## bilayer of CdI<sub>2</sub>-prototype PbCl<sub>2</sub> with antiparallel layers sliding from the AbC AcB to the AbC BaC stacking, site order: bottom to top, uppercase = anion
rev-vdW-DF2 results
remark: the same calculation in r2SCAN+rVV10 missed its lab check
shear soliton width (Frenkel-Kontorova model): 1.96 nm